[DFT (r2SCAN)] Ta3AlB8 [P6/mmm]: unscreened free-carrier plasma energy ħω_p = 5.99 eV, lowest of the three principal unscreened plasma energies = 4.99 eV, plasmonic quality factor −ε1/ε2 at 633 nm = 0.26, solar absorptivity of the opaque material = 36 %, daylight transmittance of a 10 nm film = 23 %, spectral width of the hyperbolic regime = 0.00 eV
[DFT (r2SCAN)] LaMgAu4Zn2 [R-3m]: unscreened free-carrier plasma energy ħω_p = 5.54 eV, lowest of the three principal unscreened plasma energies = 3.49 eV, lowest plasmon energy = 11.00 eV, plasmonic quality factor −ε1/ε2 at 633 nm = 0.76, solar absorptivity of the opaque material = 29 %, daylight transmittance of a 10 nm film = 27 %
[DFT (r2SCAN)] Y2Sn3Sb [I41/amd]: unscreened free-carrier plasma energy ħω_p = 3.54 eV, lowest of the three principal unscreened plasma energies = 2.60 eV, lowest plasmon energy = 14.29 eV, plasmonic quality factor −ε1/ε2 at 633 nm = 0.15, solar absorptivity of the opaque material = 40 %, daylight transmittance of a 10 nm film = 27 %
[DFT (r2SCAN)] Li2La2Si3 [Cmcm]: unscreened free-carrier plasma energy ħω_p = 1.64 eV, lowest of the three principal unscreened plasma energies = 1.17 eV, lowest plasmon energy = 13.44 eV, solar absorptivity of the opaque material = 53 %, daylight transmittance of a 10 nm film = 25 %, spectral width of the hyperbolic regime = 0.00 eV
[DFT (r2SCAN)] ScNiB4 [Pbam]: unscreened free-carrier plasma energy ħω_p = 3.35 eV, lowest of the three principal unscreened plasma energies = 2.38 eV, lowest plasmon energy = 22.09 eV, solar absorptivity of the opaque material = 50 %, daylight transmittance of a 10 nm film = 34 %, spectral width of the hyperbolic regime = 0.00 eV
[DFT (r2SCAN)] BaPd4Si4 [I4/m]: unscreened free-carrier plasma energy ħω_p = 1.96 eV, lowest of the three principal unscreened plasma energies = 1.64 eV, lowest plasmon energy = 12.23 eV, solar absorptivity of the opaque material = 53 %, daylight transmittance of a 10 nm film = 19 %, spectral width of the hyperbolic regime = 0.00 eV
[DFT (r2SCAN)] ordered Mg0.5Zn0.5Pt [Cmmm]: unscreened free-carrier plasma energy ħω_p = 7.24 eV, lowest of the three principal unscreened plasma energies = 6.56 eV, lowest plasmon energy = 16.53 eV, plasmonic quality factor −ε1/ε2 at 633 nm = 0.47, solar absorptivity of the opaque material = 34 %, daylight transmittance of a 10 nm film = 29 %
[DFT (r2SCAN)] LiEu2IrO6 [P21/c]: unscreened free-carrier plasma energy ħω_p = 0.56 eV, lowest of the three principal unscreened plasma energies = 0.39 eV, solar absorptivity of the opaque material = 78 %, daylight transmittance of a 10 nm film = 65 %, average imaginary part of the interband relative permittivity (800–2500 nm) = 6.6
[DFT (r2SCAN)] LaRhCuZn [R3m]: unscreened free-carrier plasma energy ħω_p = 4.08 eV, lowest of the three principal unscreened plasma energies = 3.06 eV, lowest plasmon energy = 8.70 eV, plasmonic quality factor −ε1/ε2 at 633 nm = 0.20, solar absorptivity of the opaque material = 39 %, daylight transmittance of a 10 nm film = 26 %
[DFT (r2SCAN)] YRu2Ga3 [Cmcm]: unscreened free-carrier plasma energy ħω_p = 3.70 eV, lowest of the three principal unscreened plasma energies = 3.09 eV, lowest plasmon energy = 17.01 eV, plasmonic quality factor −ε1/ε2 at 633 nm = 0.37, solar absorptivity of the opaque material = 42 %, daylight transmittance of a 10 nm film = 34 %
[DFT (r2SCAN)] Ni2RuIr [Cm]: unscreened free-carrier plasma energy ħω_p = 5.57 eV, lowest of the three principal unscreened plasma energies = 3.46 eV, plasmonic quality factor −ε1/ε2 at 633 nm = 0.73, solar absorptivity of the opaque material = 23 %, daylight transmittance of a 10 nm film = 10 %, spectral width of the hyperbolic regime = 0.00 eV
[r²SCAN+rVV10] ZrAs2Se [P4mm]: unscreened free-carrier plasma energy ħω_p = 4.35 eV, lowest of the three principal unscreened plasma energies = 0.38 eV, lowest plasmon energy = 18.50 eV, plasmonic quality factor −ε1/ε2 at 633 nm = 0.13, solar absorptivity of the opaque material = 47 %, daylight transmittance of a 10 nm film = 38 %